First-principles data

- monoclinic ZrO2, vanadium incorporated on the Zr sublattice, charge -1, spin 1, about C1 symmetry, nucleus: V with 7 O at 2.02 to 2.33 Å, part of the defect and with the most spin: DD-PBE0 on HSE06 geometries (remark: transition-metal guests' couplings missed their lab check; the orbital term is left out, and may be large) isotropic ⁵¹V hyperfine coupling constant -139 MHz, ⁵¹V anisotropic hyperfine coupling constant b (A∥ = A_iso + 2b) 22.4 MHz
- 4H-SiC [P6_3mc], complex of vanadium incorporated on the Si sublattice and F incorporated on the C sublattice, 4H polytype, charge +3, spin 1/2, on the quasi-cubic site of C and the quasi-cubic site of Si, about C1 symmetry, nucleus: V with 4 C at 1.89 to 2.18 Å and 3 Si at 2.56 to 2.62 Å, part of the defect and with the most spin: DD-PBE0 on HSE06 geometries (remark: transition-metal guests' couplings missed their lab check; the orbital term is left out, and may be large) isotropic ⁵¹V hyperfine coupling constant -98.7 MHz, ⁵¹V anisotropic hyperfine coupling constant b (A∥ = A_iso + 2b) -85.9 MHz